First-principles data

[optB88-vdW] cubic AuZnGe (gold zinc germanide) [#216], (110) surface plane, film thickness 4.3 Å (remark: doubtful): near-Fermi-level density of states (DOS, window half-width ≈ 0.2 eV) = 0.425 states/eV per atom